| compound | space group | case | theory | remark | result |
|---|---|---|---|---|---|
| amorphous In-Ga oxide (In:Ga = 1:1) | - | O atom (bonded to 1 In and 2 Ga; 1.54 Å from the defect) at interstitial H (charge -1; as a hydroxyl; nearest metals Ga at 2.5 Å, In at 2.5 Å, In at 2.7 Å, In at 2.7 Å and In at 2.8 Å) | LAK on r²SCAN geometries | such values missed their lab check; a learned potential made the glass; it may ionize in a larger cell; metals trap two of the electrons, and in HSE06 such forms are almost never as stable as charge +1; includes a lasting rearrangement of the glass; the sign means little, as η is near 1 | nuclear quadrupole coupling constant C_Q of ¹⁷O -3.20 MHz |
| gaseous InMe(NEt2) | - | name: (diethylamido)(methyl)indium | G0W0@ωB97X-D3(BJ)//ωB97X-D3(BJ) | not checked against measurements | ionization energy of occupied level 19, counted from the highest, degenerate levels grouped 23.7 eV; ionization energy of occupied level 20, counted from the highest, degenerate levels grouped 23.9 eV; ionization energy of occupied level 21, counted from the highest, degenerate levels grouped 24.2 eV; ionization energy of occupied level 22, counted from the highest, degenerate levels grouped 26.9 eV |
| a C vacancy with added 2 H near the interface of nitrided SiO2 on the polar faces of 4H-SiC | - | 3.8 Å into the 4H-SiC from interface 1, the Si face, (0001), of 4H-SiC against nitrided SiO2 | HSE06 | one site in one model; this method missed its lab check | ε(+2/+1) − E_VBM, 4H-SiC 1.47 eV; ε(+1/0) − E_VBM, 4H-SiC 1.58 eV; ε(0/-2) − E_VBM, 4H-SiC 2.96 eV |
| a-GaZnO (Ga:Zn = 5:1) | - | Ga atom (bonded to 4 O; 3.05 Å from the defect) at interstitial H (charge -1; as H on metal; nearest metals Ga at 1.6 Å, Zn at 2.0 Å, Ga at 3.1 Å, Zn at 3.1 Å and Zn at 3.2 Å) | LAK on r²SCAN geometries | such values missed their lab check; a learned potential made the glass; usually not the lowest form at this charge; includes a lasting rearrangement of the glass | ⁷¹Ga quadrupolar coupling constant C_Q -10.3 MHz |
| (0001)-oriented AlN with three-quarters of a monolayer of fluorine atoms, referenced to the topmost aluminum layer | - | surface Al atom (bonded to 3 N and F; 1.8 Å below the adsorbate-free surface's top heavy atom; one of 2 alike) beside intact adsorbed HBr, θ = 1.00 nm⁻² | r²SCAN ΔSCF on r²SCAN+rVV10 geometries | its lab check passed, but had no case like this; the slab has an unscreened polarization field; the slab's own field lowers the top's lines by roughly 0.55 eV against the substrate's; at best metastable, as a reacted form is lower; a bond of the surface opens | Al 2p3/2 relative binding energy (substrate line set to zero) 0.90 eV; initial-state component of the Al 2p3/2 binding energy shift with respect to the substrate line 0.61 eV |
| ZrHfO₄ | Pc, no. 7 | pair made of Ga replacing Hf and N replacing O, polar orthorhombic phase, alternating Hf/Zr (001) layers, charge state +1, S = 1/2, O site coordinated by 2 Hf and 1 Zr (average distance 2.11 Å), approximately C1 symmetry | HSE06 | - | N↑ − N↓ summed over all Ga atoms -0.01 electrons; N↑ − N↓ summed over all Hf atoms 0.01 electrons; N↑ − N↓ summed over all N atoms 0.80 electrons; N↑ − N↓ summed over all O atoms 0.20 electrons; N↑ − N↓ summed over all Zr atoms 0.00 electrons |
| Nb₄N₃ | I4/mmm, no. 139 | H interstitial, ground-state configuration, H adjacent to 6 Nb, H₂ gas as the H reservoir | r2SCAN | not checked against measurements | E_sol (no ZPE) -0.46 eV; ZPE-corrected solution energy -0.45 eV |
| InGaZnO4 | P2/m | N on O's site next to N on O's site, Ga and Zn ordered in rows, charge +1, spin 1/2, on the O site with 2 Ga and 2 Zn at a mean 1.99 Å and the O site with 2 Ga and 2 Zn at a mean 1.99 Å, about C2h symmetry, nucleus: O with 2 Ga at 1.88 to 2.16 Å and 2 Zn at 1.97 to 1.99 Å, 3.32 Å from the atom with the most spin, mean of 4 alike | PBEsol on HSE06 geometries | - | isotropic part of the ¹⁷O hyperfine tensor -3.08 MHz; anisotropic ¹⁷O hyperfine coupling constant b (A∥ = a + 2b) -1.86 MHz; ∫(ρ↑ − ρ↓) dV over the atom's Voronoi cell 0.011 electrons |
| the reaction CH2CH* → CH2* + CH* on Al/Ru-terminated RuAl(110) | - | - | RPBE//rev-vdW-DF2 | - | activation energy (Ea) relative to the adsorbed reactant state 1.19 eV |
| organosilicate glass (SiCOH) with CH3/Si = 1 (Si₂₂C₂₂O₃₃H₆₆ model) | - | reaction Si-CH3 + CH3OH → Si-OCH3 + CH4 of one molecule with one Si-CH3 bond, attack on Si bonded to 3 O and 1 C, cleaving one typical 1.84 Å bond to C that carries 3 H and 1 Si, at 110°, 111° and 113° to that bond | transition-state theory on r²SCAN+rVV10 | not checked against measurements; the glass is a bond-switching model; no tunnelling or back reaction | base-10 logarithm of the ZPE-inclusive rate prefactor in s⁻¹ at 900 °C 12.1 |
| a-GaZnO (Ga:Zn = 1:1) | - | O atom (neighbours Ga at 1.80 Å (which has 4 O), Ga at 1.84 Å (4 O), Zn at 2.30 Å (3 O); 3.47 Å from the defect) at an O vacancy holding one H (charge -1; as H on metal; the missing O was bonded to 1 Ga and 3 Zn; nearest metals Zn at 1.7 Å, Ga at 1.7 Å, Zn at 1.8 Å, Zn at 2.1 Å and Zn at 3.7 Å) | LAK on r²SCAN geometries | such values missed their lab check; a learned potential made the glass; it may ionize in a larger cell; metals trap two of the electrons | nuclear quadrupole coupling constant C_Q of ¹⁷O -4.77 MHz; asymmetry ηQ of the quadrupole coupling tensor 0.80 |
| amorphous InGaZnO_x (In/Ga/Zn molar ratio 1/4/1) | - | Ga atom (neighbours O at 1.82, 1.82, 1.89 and 1.93 Å; nearest metal Ga at 2.99 Å; 2.37 Å from the defect) at interstitial H (charge +1; as a hydroxyl; nearest metals Ga at 2.3 Å, Ga at 2.4 Å, Ga at 2.7 Å, Ga at 3.0 Å and Ga at 3.0 Å) | HSE06 on r²SCAN geometries | such values missed their lab check; a learned potential made the glass | ⁷¹Ga quadrupolar coupling constant C_Q -20.0 MHz; asymmetry ηQ of the quadrupole coupling tensor 0.52 |
| gaseous Ti(CH2tBu)Cl3 | - | name: trichloro(neopentyl)titanium | ωB97M-V//ωB97X-D3(BJ) | not checked against measurements; the ion is at best metastable | adiabatic ionization energy 9.10 eV |
| α-cristobalite SiO₂(101) surface with 4.9 F atoms per nm² | - | intact adsorbed Zr(NMe2)4, θ = 0.61 nm⁻² | r²SCAN on r²SCAN+rVV10 geometries | at best metastable, as a reacted form is lower | vacuum level with the adsorbate relative to that of the adsorbate-free surface -0.97 eV |
| initially adsorbate-free W(110) slab with Cl added at an areal density of 7.1 nm⁻² | - | recoil ejection of WCl from the surface, single trajectory, E_recoil = 12.68 eV, whole-group kick of WCl (shared ligands counted) outward along the normal, 10 W-W + 1 W-Cl + 2 Cl-W anchoring bonds, W depth 1.93 Å below the highest atom, 0.85 nm² cell at 0 K | r²SCAN molecular dynamics | - | max. displacement in the slab as the WCl group gets clear 1.06 Å |
| 6-atom palladium cluster supported on clean CoSi₂(111) with Si-Co-Si trilayer termination | - | energetically best mounded or standing shape | r²SCAN+rVV10 | - | d_min(Pd-Pd) in the cluster 2.61 Å; shortest adsorbate–Si(surface) distance 2.30 Å; qB(cluster) -2.13 e; cluster net spin magnetic moment from Hirshfeld analysis 0.0 μ_B; adhesion energy relative to the free cluster frozen in its supported geometry (positive = bound) 19.06 eV |
| bare Mo(110) | - | surface Mo atom (bonded to 2 H and 10 Mo; 0.1 Å above the adsorbate-free surface's top heavy atom) beside reacted SiH3(NMe2) (split into C2H6NSi (on Mo) and 3 × H (on Mo)), coverage 0.89 per nm² | r²SCAN+rVV10 | other products may be lower | Mo–H bond length 2.12 Å; shortest Mo–Mo bond 2.72 Å; longest Mo-Mo bond distance 3.16 Å |
| Rh(CH₂CHCH₂) on the Al/Rh-terminated (110) surface of RhAl at an initial Cl coverage of 3.0 atoms nm⁻² | - | in-plane cell area 1.01 nm² | rev-vdW-DF2 | the layer rearranges into a higher form than its reference, and a lower one may exist | nearest-neighbour Rh_ads–Al_surf distance 2.43 Å; nearest-neighbor distance from adsorbate Rh to surface Rh 2.79 Å; longest rhodium-carbon bond length in the adsorbate 2.27 Å; longest carbon-hydrogen bond length in the adsorbate 1.10 Å; largest C-C bond length inside the adsorbate 1.42 Å |
| InN:O (P6₃mc) with [O] = 8.9×10²⁰ cm⁻³ (2.78% of N sites) | - | non-SOC calculation, ordered array of neutral impurities, host at its undoped r2SCAN lattice constants | LAK on r²SCAN geometries | not checked against measurements | εF − εc 1.510 eV |
| ZrSiO₄ | I4₁/amd, no. 141 | pair made of La replacing Zr and a missing O atom, charge 0, spin 1/2, about Cs symmetry, nucleus: Zr with 8 O at 2.10 to 2.28 Å, 3.64 Å from the atom with the most spin | PBEsol on HSE06 geometries | this charge is never the stable one; the isotropic part lacks core polarization | ⁹¹Zr anisotropic hyperfine coupling constant b (A∥ = a + 2b) -2.65 MHz |
| TiSi₂ | Fddd, no. 70 | Sc replacing Si | r2SCAN | not checked against measurements | Sc impurity formation energy, referenced to bulk Sc and bulk Si 1.11 eV |
| Nb substituting for one Si atom at a depth of 0.4 Å in Si-terminated ZrSi₂(021) | - | unit-cell axes c < a < b, Nb not retained on the lattice site | BEEF-vdW on rescaled rev-vdW-DF2 geometries | the same calculation in rev-vdW-DF2 missed its lab check on pure metals; metastable, as a structure with a displaced host atom lies lower | substitution energy E_sub (Nb on the Si site, elemental solid reference states) 2.21 eV; solute segregation energy (zero at the corresponding site 5.3 Å deep, negative where this site is more stable) -0.29 eV |
| GaN | - | pair made of Ca replacing Ga and P replacing N, total magnetic moment 1 μB for q = +2 and 0 μB for q = +1, metastable configuration at q = +2 | DD-r²SCAN | it has rearranged away from the named sites; one charge is never the lowest (negative U); such values missed their lab check | relaxation energy in charge state +2, from the equilibrium geometry of charge state +1 0.58 eV; Huang–Rhys factor in charge state +2, starting from the geometry of charge state +1 17; ħΩ (charge +2, +2/+1 configuration coordinate) 29 meV; relaxation energy in charge state +1, from the equilibrium geometry of charge state +2 0.79 eV; Huang–Rhys factor in charge state +1, starting from the geometry of charge state +2 20; ħΩ (charge +1, +2/+1 configuration coordinate) 34 meV |
| the reaction Ir(CH2CHCH2)3* → Ir(CH2CHCH2)2(CH2CHCH)* + H* on Ir(111) precovered with 7.4 O per nm² | - | 1.61 nm² cell | RPBE//rev-vdW-DF2 | the barrier may be too low, as DFT didn't follow the whole path; any barrier to entering the layer is left out | apparent activation barrier, referenced to the gas-phase reactant 1.30 eV |